First-principles data

[PBE] K2Au4CdS4 (Ibam, No. 72), (010) plane strained biaxially by +0.5%: d_max from S to its first coordination shell = 2.328 Å